DFT results

r²SCAN molecular dynamics run on rearranged form of amorphous HfO2 with F, then modified (added HF: 0.8 per nm²), recoil ejection of OH from the surface, single trajectory, recoil energy 11.13 eV, whole OH group kicked along the outward surface normal, 2 O–Hf bonds to the surface, group's O atom 2.52 Å below the topmost atom, 1.19 nm² cell, 0 K (remark: a learned potential made the glass) finished: restoring force on the OH group at t = 50.85 fs = 0.56 eV/Å, restoring force on the OH group at t = 64.22 fs = 0.31 eV/Å